Computed values

Compound	Space group	Case	Theory	Remark	Result	experiment
Hf₂ZrTiO₈	I4̄2m	neutral Zr on the Hf site (ZrHf), relative to the pure elements, supercell of 24 atoms	SevenNet-0 (machine-learned potential)	-	ΔEf 0.61 eV	-
WGeSi	Cm	-	LDA	-	N(E) within ~0.4 eV of EF 0.199 states/eV per atom	-
3R-MoSSe	R3m	sheet, 3 layers	r²SCAN+rVV10	doubtful	E_vac − E_VBM 6.04 eV	-
HfTaNb₂C₄	P4mm	neutral Hf on the Ta site (HfTa), 32-atom host supercell	r²SCAN+SOC	-	N(E) within ~0.4 eV of EF 0.281 states/eV per atom	-
dinickel silicide	Fm3̄m	(110) surface plane, film thickness 13.2 Å	PBEsol	-	vacuum work function 4.95 eV	Ni2Si (Pnma): work function = 4.94 eV
NiIr	P4/mmm	-	PBE	doubtful: the cell and its end members may not have kept one structure	mixing energy relative to Ir and Ni in the Fm3̄m structure 38.37 meV per atom	-
Ga₂InAsSb₂	P3m1	-	LDA	-	N(E) within ~0.4 eV of EF 0.098 states/eV per atom	-
Ba₂SrCl₆	P6̄2m	-	MACE-MPA-0 (machine-learned potential)	-	bulk modulus B 33 GPa	-
Ca₆PBiCl₆	P4/mmm	neutral P on the Cl site (PCl) (site 3 of 3), 28-atom host supercell	PBE	-	average displacement of first-nearest-neighbor atoms away from the defect site -0.003 Å; maximum host-atom displacement Δr_max 0.054 Å	-
CuPt-ordered Ga₂AsSb	R3m	(112̄0) surface plane, film thickness 10.6 Å	LDA	-	electron affinity (EA) 4.53 eV	-
α-tungsten diphosphide	-	(100) surface plane, film thickness 7.4 Å	PET-OMAD-S (machine-learned potential)	-	surface energy γ 1.73 J m-2	-
PtPdNi₂Si₂	P3m1	(112̄0) surface plane, film thickness 5.8 Å	r2SCAN	-	vacuum work function 4.96 eV	-
1T-stannic selenide	-	atomically thin sheet, 4 ML	PBEsol+D3(BJ)+SOC	-	electron affinity (EA) 5.34 eV	SnSe2 (P-3m1): electron affinity = 5.18 eV (n-type)
cobalt disilicide	P3̄m1	(112̄0) surface plane, film thickness 4.2 Å	PBE	-	N(E) within ~0.2 eV of EF 0.997 states/eV per atom	-
Hf4Al2CN	P-3m1	-	PBEsol	-	a 3.207 Å; unit cell dimension c 14.21 Å; crystallographic density Dx 10.41 g/cm³; ⟨dNN⟩ 2.410 Å; shortest interatomic distance 2.230 Å	-
CaF2-type platinum dialuminide	-	(110) surface plane, film thickness 6.3 Å	PBE	-	surface energy γ 1.37 J m-2	-
Li₂AgP	P6₃/mmc	(0001) surface plane, film thickness 3.8 Å	PBE	-	electron affinity (EA) 1.95 eV	-
WMoReS₆	Cm	-	rev-vdW-DF2	-	N(E) within ~0.2 eV of EF 0.484 states/eV per atom	-
SrCd₂Sb₂	-	(112̄0)-oriented film, roughly 9 Å in thickness, outermost Sb sites occupied by As	PBE+D3(BJ)	-	electron affinity (EA) 3.30 eV	-
GeSi9	R3m	As substituting for Si (site 4 of 9), 1 in 27	PBEsol	doubtful: it includes the strain energy of another functional's geometry	substitution energy E_sub 0.48 eV	-
W₂MoS₄Se₂	Cm	-	LDA	doubtful	me* 0.60 m_0	-
LaYNb₂O₈	C2	Mo replacing Nb (MoNb) (site 1 of 2), 1 out of 4	PBE	-	theoretical largest spacing between adjacent energy levels near the Fermi level 2.536 eV; theoretical highest occupied to lowest unoccupied eigenvalue gap 0.177 eV	-
Al3InN4	P-43m	C substituting for N, 1 in 16	PBEsol	-	net magnetic moment of the simulation cell (spin only) 1 μB; highest spin moment of any atom 0.255 μB	-
copper monoxide	P6₃mc	-	PBEsol	-	N(E) within ~0.4 eV of EF 1.008 states/eV per atom	-
Y₂AlSi₂	Immm	(100) surface plane, film thickness 8.1 Å	MACE-MPA-0 (machine-learned potential)	-	surface energy γ 1.33 J m-2	-
C54 titanium disilicide	Fddd	(001) surface plane, film thickness 8.5 Å	PW91	doubtful: it includes the strain energy of another functional's geometry	surface energy γ 1.81 J m-2	-
Sn	P63/mmc	(0001) surface, 7.7 Å film, hydrogen-capped	RPBE	-	E_vac − E_VBM 4.54 eV	-
Al6As3SbP2	Cm	neutral Sb-on-Al antisite (site 2 of 4), 36-atom cell, from the pure elements	PBEsol	-	ΔEf 2.31 eV	-
D0a Cu₃Al	-	-	r2SCAN	-	volume per atom 12.1 Å^3/atom	-
MnBi2Te4	R-3m	sheet, 1 layer	optB88-vdW	doubtful: it includes the strain energy of another functional's geometry	E_f -0.11 eV atom⁻¹	-
WMoN₂	P3m1	(112̄0) surface plane, film thickness 7.3 Å	PBE	-	vacuum work function 3.91 eV	-
Cd₃Zn₂S₃Se₂	R3m	(112̄0) surface plane, film thickness 8.1 Å	PBE	-	electron affinity (EA) 4.07 eV	-